First-principles data

formula	space group	theory	result
monoclinic SrGaTeO5	No. 15	r²SCAN	volume-normalised absorption cross-section of a small spherical particle in water over 400–700 nm 0.33 μm²/μm³; volume-normalised absorption cross-section of a small spherical particle in water over 700–1350 nm 12 μm²/μm³
hexagonal V2Co12P7	No. 174	r²SCAN	mean atomic volume 11 Å³ per atom
orthorhombic MnVSbO6	No. 60	r2SCAN+U shifted to the HSE06 gap	refractive index in the long-wavelength limit 2.31; electronic part of the relative permittivity (εel) 5.34; n(589 nm) 2.51; long-wavelength Δn 0.220; double refraction for 589 nm light 0.361; energy at which direct absorption first reaches 1 per micrometre 2.57 eV
BaSrNiWO6	F-43m	r2SCAN+U	abs(m_spin) on Ni (SOC) 1.72 μ_B
SrZrPt2Ga2	P-3m1	r²SCAN	K0 91 GPa
CsFePO4·6H2O	P1	r2SCAN+U shifted to the HSE06 gap	refractive index in the long-wavelength limit 1.54; electronic part of the relative permittivity (εel) 2.36; n(589 nm) 1.55; long-wavelength Δn 0.009; double refraction for 589 nm light 0.009; Abbe value 67
triclinic C10H8Cl2CuN2	No. 2	r2SCAN+rVV10	K/μ 2.51; longitudinal speed of sound 3.55 km/s; transverse speed of sound 1.81 km/s; average sound speed v_avg 2.03 km/s; Debye temperature 275 K; amorphous limit of the lattice thermal conductivity 0.82 W/(m·K)
monoclinic Sc6P2OS3	No. 12	r²SCAN	avg. Bader charge (Sc) 1.66 e; avg. Bader charge (P) -1.92 e; avg. Bader charge (O) -1.57 e; avg. Bader charge (S) -1.51 e
tetragonal CaPt4Si2	No. 136	r²SCAN	principal component of the electric field gradient at the calcium site 2.19 ×10²¹ V/m²; Ca quadrupolar asymmetry parameter ηQ 0.43; absolute value of eQV_zz/h at the calcium nucleus 2.16 MHz; highest NQR transition frequency for Ca 0.454 MHz; principal component of the electric field gradient at the silicon site 2.14 ×10²¹ V/m²; Si quadrupolar asymmetry parameter ηQ 0.41
monoclinic La3In4Al2	No. 12	r²SCAN	density of states at the Fermi level 0.47 per eV per atom
tetragonal CaTi4Rh5	No. 123	r²SCAN	Ti 3d PDOS per atom integrated over occupied states 2.7; Ti 3d-band center vs. EF (occupied states) -2.93 eV; Rh 4d PDOS per atom integrated over occupied states 8.4; Rh 4d-band center vs. EF (occupied states) -3.31 eV
orthorhombic MgPt3Zn2	No. 65	r²SCAN	resistivity × MFP, worst axis 14.5 ×10⁻¹⁶ Ω m²
triclinic MgNiCo2O6	No. 2	HSE	computed direct band gap 2.11 eV
orthorhombic Hf2Au8Al	No. 71	r²SCAN	spectral reflectance R(λ) at 450 nm 53 %; spectral reflectance R(λ) at 550 nm 57 %; spectral reflectance R(λ) at 633 nm 55 %; spectral reflectance R(λ) at 650 nm 56 %
monoclinic K2Tb2ZrS6	No. 12	r2SCAN+rVV10	conduction-band density-of-states effective mass 1.1 m₀; conduction band effective density of states Nc at 300 K 3e+19 per cm³; energy offset of the second conduction band from the first 0.33 eV; effective mass (holes) 0.84 m₀; hole density-of-states effective mass 1.7 m₀; Nv at 300 K 5.7e+19 per cm³
cubic GdAu	No. 221	r²SCAN	CIE L* 77; CIELAB a* -9; CIE b* 21; C*ab 23